First-principles data

formula; case; method; remark; result
SiO₂ (amorphous, dried, strained exposed Si, 1.4 free OH/nm²); reaction RuO4 → RuO4* (with its Ru=O added across a bond of the surface's Si, which opens), surface cell area 1.45 nm², p = 10 Pa; transition-state theory on rev-vdW-DF2//r2SCAN+rVV10; "this method missed its lab check on sticking probabilities; no saddle was found; one patch of a glass that a learned potential made; the slab has a lower form"; log10 of the forward rate per site in s⁻¹, ignoring the reverse reaction (250 °C) 4.2
Cu(111) (clean surface); reaction Mo(CO)6 → Mo(CO)5* + CO*, surface cell area 0.88 nm², p = 10 Pa; transition-state theory on rev-vdW-DF2//r2SCAN+rVV10; "this method missed its lab check on sticking probabilities; no saddle was found"; log10 of the forward rate per site in s⁻¹, ignoring the reverse reaction (250 °C) 4.2
Mo(110) (clean surface); "reaction MoO2Cl2 → MoO2Cl* + Cl* at a full inhibitor layer of (dimethylamino)trimethylsilane (bound by SiMe3(NMe2) → SiC5H14N* + ½ H2; 2.0 per nm²), less one molecule per cell,, surface cell area 1.54 nm², p = 10 Pa"; transition-state theory on r2SCAN+rVV10; "not checked against measurements; with estimated vibrations"; log10 of the forward rate per site in s⁻¹, ignoring the reverse reaction (400 °C) 4.2
native oxide of Co metal (wurtzite CoO(0001) model, 5.7 bridging OH groups per nm²); "reaction [C2H3O2]* + MoO2Cl2 → Cl* + [C2H3O2]MoO2Cl* at a full inhibitor layer of acetic acid (bound by AcOH + OH* → C2H3O2* + H2O; 5.7 per nm²), surface cell area 1.40 nm², p = 10 Pa"; transition-state theory on r2SCAN+rVV10; "not checked against measurements; from a constrained structure, not a true saddle; its electronic state is in doubt; with estimated vibrations"; log10 of the forward rate per site in s⁻¹, ignoring the reverse reaction (400 °C) 3.6
amorphous Al2O3 with 7.2 F per nm²; reaction MoF6 → MoF5* + F*, 1.11 nm² cell, gas at 10 Pa; transition-state theory on optB88-vdW//r2SCAN+rVV10; "r2SCAN+rVV10 missed its lab check on sticking probabilities; a lower, reacted state exists; includes a rearrangement of the surface; one patch of a glass that a learned potential made; the slab has a lower form"; log10 of the forward rate per site in s⁻¹, ignoring the reverse reaction (250 °C) 4.2
a-HfO₂ with an OH site density of 6.7 sites/nm²; "reaction Hf(NMe2)4 → HfC8H24N4(H)* (in which the surface's O-H bond parts, with what it took from the surface in brackets; Hf(NMe2)4 = tetrakis(dimethylamido)hafnium) at a full inhibitor layer of 1,2,4-triazole (bound by triazole + OH* → C2H2N3* + H2O; 4.2 per nm²), less one molecule per cell,, surface cell area 1.19 nm², p = 10 Pa"; transition-state theory on r2SCAN+rVV10; "not checked against measurements; one patch of a glass that a learned potential made; with estimated vibrations"; log10 of the forward rate per site in s⁻¹, ignoring the reverse reaction (250 °C) 4.1
O-covered TiN(111) (1 ML O in the sites the next N layer would occupy), 1/3 of the O carrying H; "reaction SiMe2(NMe2)2 → SiC6H18N2(H)* (in which the surface's O-H bond parts, with what it took from the surface in brackets; SiMe2(NMe2)2 = bis(dimethylamino)dimethylsilane), surface cell area 0.93 nm², p = 10 Pa"; transition-state theory on r2SCAN+rVV10; "this method missed its lab check on sticking probabilities; no saddle was found"; log10 of the forward rate per site in s⁻¹, ignoring the reverse reaction (250 °C) 4.3
disordered RuO₂ layer on Ru(0001), with 3.8 OH per nm² (a model of ruthenium's native oxide); "reaction HfCl4 → HfCl3* + Cl* at a full inhibitor layer of bis(dimethylamino)dimethylsilane (bound by SiMe2(NMe2)2 + H* → SiC4H12N* + C2H7N; 1.9 per nm²), surface cell area 1.57 nm², p = 10 Pa"; transition-state theory on optB88-vdW//r2SCAN+rVV10; "not checked against measurements; its electronic state is in doubt; one patch of a glass that a learned potential made; with estimated vibrations"; log10 of the forward rate per site in s⁻¹, ignoring the reverse reaction (250 °C) 4.1
buckled-dimer p(2×2) phase of the clean Si₀.₅Ge₀.₅ (100) face; reaction SiH3Cl → SiH3* + Cl*, surface cell area 1.22 nm², p = 10 Pa; transition-state theory on rev-vdW-DF2//r2SCAN+rVV10; "this method missed its lab check on sticking probabilities; a lower path may exist; no saddle was found; one random arrangement of the alloy"; log10 of the forward rate per site in s⁻¹, ignoring the reverse reaction (250 °C) 4.5